crystal & case & theory & theoretical energy gap [eV] \\
\hline
CuPt-ordered GaAlAs$_{2}$ & P = 0.5 GPa & SCAN & 1.02 \\